Simulation summary

We ran r2SCAN meta-GGA on PtNdSb in P6$_3$mc and found that its N(E$_F$) including spin-orbit coupling is 0.24 per eV per atom.